{"compound": "an isolated pair of neutral Zr and Re atoms", "system": "lowest electronic state found, relative to the separate atoms", "method": "scalar-relativistic Hartree-Fock", "remark": "not checked against measurements; lacks spin-orbit coupling, which matters here", "pair potential V(r) at r = 1.8 Å [eV]": 5.036, "pair potential V(r) at r = 2 Å [eV]": 2.292}
{"compound": "non-crystalline TiO2", "system": "reaction Ti-O + H2 → Ti-H + H-O of one molecule with one Ti-O bond, at one 1.92 Å bond picked as typical, with the attacked Ti bonded to 6 O, and the leaving O to 3 Ti at angles of 102° and 160° to the bond", "method": "r²SCAN+rVV10", "remark": "a learned potential made the glass; other bonds change too; reducing the cations instead may be far more favourable; the attacked bond doesn't fully break", "ZPE(products) − ZPE(free reactant molecule) − ZPE(empty glass) [eV]": 0.28}
{"compound": "Si3N4 on the polar faces of Al0.25Ga0.75N", "system": "N atom (bonded to 1 H at 1.02 Å and 2 Si at 1.69 to 1.80 Å; 5.2 Å into the amorphous Si3N4 from the interface at the metal face (0001) of Al0.25Ga0.75N) in a stack", "method": "hybrid DFT (HSE06)", "remark": "one small model of the interface", "net charge on N from ground-state IAO population analysis [e]": -1.01}
{"compound": "a-MoO3 with 4.1 OH/nm² (Mo native oxide model)", "system": "ethanol adsorbed, 1.46 nm² cell", "method": "r²SCAN+rVV10", "remark": "one patch of a glass that a learned potential made", "nearest-neighbour distance from the molecule's O to surface H [Å]": 1.65, "nearest-neighbour distance from the molecule's H to surface O [Å]": 1.81, "q_Bader of the adsorbed molecule [e]": 0.07}
{"compound": "P21/c Hf0.5Zr0.5O2 with 3.12% of the cations replaced by Zn, charge-balanced by O vacancies at 1.56% site concentration", "system": "clamped to the polar phase's (001) plane at -2% biaxial strain, in its own lowest orientation, one quasi-random Zr16Hf15ZnO63 cell", "method": "r²SCAN+rVV10", "V per cation [Å^3]": 33.63, "average in-plane normal stress, (σ_1 + σ_2)/2, tension positive [GPa]": -9.5}
{"compound": "gas-phase reaction Al(iPr-amd)Cl2 → Al(CH3)Cl2 + CH3CH(CH3)NC(CH3)NCHCH3", "system": "iPr-amd: N,N'-diisopropylacetamidinate", "method": "rev-vdW-DF2//PBE0-D3(BJ)", "remark": "not checked against measurements", "enthalpy of reaction at 298 K [kJ/mol]": 268.5}
{"compound": "Zn/Hf co-doped rocksalt GaN with 25% Zn and 25% Hf on the cation sites", "system": "stress-free, one quasi-random Ga24Zn12Hf12N48 cell", "method": "DFT (r2SCAN)", "remark": "not checked against measurements", "unit-cell dimension a [Å]": 4.364}
{"compound": "the gas-phase ligand exchange WOCl4 + AlI3 → WOCl3I + AlClI2", "method": "PBE0-D3(BJ)//ωB97X-D3(BJ)", "remark": "not checked against measurements", "ΔH_rxn at 298 K [kJ/mol]": -0.1}